DFT results

The (010) surface of MgCd3S2Se2 (Cm) (4.2 Å film) was studied in PBEsol, where its mean nearest-neighbour distance equals 2.450 Å, its film thickness t from the outermost nuclear positions equals 2.757 Å and its minimum distance between any two atoms equals 2.372 Å. Within HSE06@PBE, the (010) face of AlGaInP3 (Imm2) (7.9 Å thick film) is found to have a VBM depth below vacuum of 5.81 eV. The (001) surface of rutile MoO2 (P42/mnm) (5.4 Å film) was studied in rVV10, where its density of states within about 0.2 eV of the Fermi energy equals 0.292 states/eV per atom. Within PBEsol+D3(BJ), a Pb dopant on an In site in AlGaIn2O6 (P-6m2) (1 out of 6) (remark: doubtful: it includes the strain energy of another functional's geometry) is found to have a substitution energy E_sub of 2.55 eV.